S4 Ta2 Tl1 (space group R3̄m); r2SCAN+rVV10; crystal density: 7.92 g/cm^3; ΔE vs. competing phases: 55 meV per atom; atomisation energy per atom: 5.57 eV per atom; DOS at the Fermi level: 0.51 per eV per atom